Formula	System	Functional	Remark	Adsorption energy before reaction (negative if bound) [eV]	Reaction energy (from the separated reactants to the product) [eV]
hydroxylated α-cristobalite SiO2(101) (4.9 OH/nm², single silanols)	etch step H(g) → H (on the site's own Si), with the surface's Si-C parted (the first reaction of H• near the Si-O back bond of (*CH2)2(*O)SiF; CH2 in place of two of the site's O neighbours), simulation cell of 1.63 nm²	rev-vdW-DF2//r2SCAN+rVV10	not checked against measurements	-0.10	0.10
adsorbate-free Si(111) 2×2 reconstruction with adatoms and rest atoms	etch step SF4(g) → F (on 1 Si) + SF3 (on 1 Si) (SF4 breaking its S-F bond), surface area of 1.54 nm² per cell	RPBE//r2SCAN+rVV10	not checked against measurements	-0.04	-3.06